At the r2SCAN+rVV10 level, a C atom (bonded to H and 2 C; C-C 1.37 to 1.41 Å) of intact adsorbed pyrrole on dried a-SiO2 with strained, exposed Si atoms and 1.4 free OH groups per nm² (coverage 0.69 per nm²) (remark: one small patch, and a learned potential made the glass; the surface is metastable, as it has a lower form) shows a C–H bond length of 1.08 Å and a height above the topmost non-hydrogen atom of the adsorbate-free surface of 0.4 Å.

At the r2SCAN+rVV10 level, a C atom (in CH3Ga; bonded to 3 H and Ga) of reacted GaMe3 (split into CH3Ga (on O) and 2 × CH3 (on Al)) on clean α-Al2O3(0001) (coverage 0.73 per nm²) (remark: other products may be lower) shows a C–H bond length of 1.09 Å, a C–Ga bond length of 1.92 Å and a height above the topmost non-hydrogen atom of the adsorbate-free surface of 3.0 Å.

According to r2SCAN+rVV10, a C atom (in C5H7O2; bonded to H and 2 C) of reacted acetylacetone (enol) (split into C5H7O2 (on Mo) and H (on Mo)) on Mo(110), with half a layer of O in threefold hollows (2×1) (coverage 0.89 per nm²) (remark: other products may be lower) has a C–H bond length of 1.08 Å, a bond length d(C-C) of 1.39 Å and a height above the topmost non-hydrogen atom of the adsorbate-free surface of 2.4 Å.

According to r2SCAN+rVV10, a C atom (in C4H10AlO; bonded to H, O and 2 C) of reacted AlMe2(OiPr) (split into C4H10AlO (on Ru) and CH4 (with H from the slab, with no bond to the surface)) on Ru(0001), with a full layer of H in fcc hollows (coverage 0.99 per nm²) (remark: other products may be lower) has a C–H bond length of 1.10 Å, a C–O bond length of 1.43 Å, a bond length d(C-C) of 1.52 Å and a height above the topmost non-hydrogen atom of the adsorbate-free surface of 3.4 Å.

According to r2SCAN+rVV10, a C atom (in C5H9O2; bonded to H and 2 C) of reacted acetylacetone (enol) (turned into C5H9O2 (with H from the slab, on Si)) on Si(111), with one H on each top Si atom (coverage 0.87 per nm²) (remark: other products may be lower) has a C–H bond length of 1.08 Å, a minimum bond distance r_min(C–C) of 1.34 Å, a C-C bond length (max) of 1.50 Å and a height above the topmost non-hydrogen atom of the adsorbate-free surface of 3.3 Å.

According to r2SCAN+rVV10, a C atom (bonded to 2 H, C and S) of intact adsorbed HexSH on hydroxylated monoclinic HfO2(-111), with 2.3 terminal OH and 2.3 bridging OH per nm² (coverage 0.76 per nm²) has a C–H bond length of 1.09 Å, a bond length d(C-C) of 1.52 Å, a C–S bond length of 1.83 Å and a height above the topmost non-hydrogen atom of the adsorbate-free surface of 1.8 Å.